With LAK on r2SCAN geometries, we obtain for a Ga atom (neighbours O at 1.92, 1.95, 1.98, 2.00 and 2.03 Å; H at 1.83 Å; nearest metal Zn at 2.85 Å; 1.83 Å from the defect) at interstitial H (charge -1; as H on metal; nearest metals Ga at 1.8 Å, In at 1.9 Å, Ga at 2.7 Å, Zn at 3.0 Å and In at 3.1 Å) in amorphous InGaZnO4 (a-InGaZnO4) (remark: such values missed their lab check; a learned potential made the glass; usually not the lowest form at this charge) a gallium-71 quadrupolar coupling C_Q of 9.8 MHz and a quadrupole asymmetry parameter η of 0.36.